DFT results

With r2SCAN on r2SCAN+rVV10 geometries, we obtain for a surface Ta atom (bonded to 5 N, and to Cl of the adsorbate; 0.6 Å below the adsorbate-free surface's top heavy atom; one of 3 alike) beside intact adsorbed SiCl4 on distorted, bare (100) slab of cubic TaN (coverage = 0.65/nm2) (remark: the thin slab distorts; the surface is metastable, as it has a lower form; partly dissociated, with a bond stretched by over 18%; at best metastable, as a reacted form is lower) a ground-state QTAIM charge of Ta of 1.88 e, a Ta Bader charge (core-hole state, incl. hole charge) of 1.39 e and a peak-to-peak variation of the initial-state tantalum 4f7/2 shift among like atoms of 0.23 eV.